Computed values

Formula & Symmetry & Case & Functional & Remark & Result & lab value \\
\hline
Y$_2$Ni$_8$GaAl & Cmmm & neutral interstitial C atom (C$_{\mathrm{i}}$), supercell size: 36 atoms & GGA-PBEsol & - & density of states within about 0.4 eV of the Fermi energy 0.647 states/eV per atom & - \\
SrCaTi2O6 & I-42m & (100) surface, 5.4 Å film & rigid-ion Morse (force field) & - & surface formation energy 1.34 J m-2 & - \\
PbHgS$_2$(11$\bar{2}$0) slab & R3m & 8.2 Å thick & LAK & doubtful: it includes the strain energy of another functional's geometry & surface formation energy 0.24 J m-2 & - \\
BeCu3O4 & P3m1 & N substituting for O (site 1 of 4), 25% N & GGA-PBE & - & density of states within about 0.4 eV of the Fermi energy 0.598 states/eV per atom & - \\
L10 NiFe(1 1 0) slab & P4/mmm & 3.5 Å thick & GGA-PBEsol & - & work function Φ 4.78 eV & - \\
Si$_2$GeSn(11$\bar{2}$0) slab & P3m1 & film thickness: 6.2 Å, termination: H & GGA-PBE & - & IP 5.09 eV & - \\
YScInN$_3$ & Imm2 & biaxially strained by -1% in the (100) plane & GGA-PBEsol & - & calculated largest spacing between adjacent energy levels near the Fermi level 0.567 eV; calculated ε(lowest unoccupied) − ε(highest occupied) 0.567 eV & - \\
GaVS$_4$(1 1 0) slab & Cmcm & 16.9 Å thick & GGA-PBEsol & - & surface formation energy 0.83 J m-2 & - \\
Pd$_6$Ge$_2$Si(10$\bar{1}$0) slab & P$\bar{6}$2m & 5.8 Å thick & MACE-MPA-0 (machine-learned potential) & - & surface formation energy 1.25 J m-2 & - \\
YScN$_2$(1 1 0) slab & P4/mmm & 9.4 Å thick & GGA-PBEsol & - & average nearest-neighbor distance 2.229 Å; separation of the film's two opposite outermost atomic planes 7.133 Å; shortest nearest-neighbor distance 2.114 Å & - \\
HfSn(0 0 1) slab & P2$_1$3 & 5.6 Å thick & GGA-PBEsol & - & surface formation energy 1.22 J m-2 & - \\
AsP & Cmc2$_1$ & - & PBE+D3(BJ) & - & mean atomic volume 19.7 A^3/atom & - \\
Si$_3$GeSn$_2$ & Cm & - & GGA-PBE & - & a-axis lattice constant 13.85 Å; b 4.125 Å; c lattice constant 5.916 Å; ρ$_{calc}$ 4.279 g/cm³; average nearest-neighbor distance 2.474 Å; conventional unit-cell parameter β 115.1 degrees & - \\
AgLiS(1 0 0) slab & Cmcm & 9.0 Å thick & GGA-PBE & - & calculated minimum direct band gap 2.237 eV & - \\
Cu3AgSO & R3m & - & HSE & - & calculated E$_{gap}$ 2.19 eV & - \\
YIn$_2$Ga$_9$N$_{12}$ & P1 & - & r²SCAN & - & mixing enthalpy with respect to Pm InGa$_3$N$_4$ and Pm YGa$_3$N$_4$ 0.710 meV per atom & - \\
CuAlCr$_4$S$_8$ & I$\bar{4}$m2 & Br substitutional on S (Br$_{\mathrm{S}}$) (next to 3 Cr and 1 Cu), 1/16 substitution & GGA-PBE & - & a-axis lattice constant 7.072 Å; c lattice constant 9.982 Å; mean distance between the dopant and its 4 nearest neighbours 2.578 Å; per-atom volume change ΔV/V$_0$ 0.957 % & - \\
theta-TaN & P-6m2 & neutral H interstitial, 36-atom cell & r²SCAN & - & density of states within about 0.4 eV of the Fermi energy 0.065 states/eV per atom & - \\
wurtzite zinc monosulfide(11$\bar{2}$0) slab & - & 3.8 Å thick & HSE06@PBE & - & IP 7.19 eV & ZnS (phase not stated): ionisation energy 7.5 eV \\
Si2N2O & - & (010) film, about 8 Å thick, with Sb for the outermost N & GGA-PBEsol & - & calculated E$_{gap}$ 1.35 eV & - \\
Ag$_2$CuSn(1 0 0) slab & Pmn2$_1$ & 6.9 Å thick & GGA-PBEsol & - & work function Φ 4.56 eV & - \\
BiSbS3 & R3m & sheet, 1 layer & PBE0@PBE & - & calculated minimum direct band gap 2.280 eV & - \\
Nb2AsP & Imm2 & (010) surface, 5.2 Å film & PET-MAD-S 1.6 (machine-learned potential) & - & surface formation energy 2.58 J m-2 & - \\
BaAsBr(0 1 0) slab & Cc & 4.9 Å thick & LDA & doubtful: the cells may differ in a second way, such as a distortion that only some of them made, so their differences needn't come from the stated change & work function Φ 4.66 eV & - \\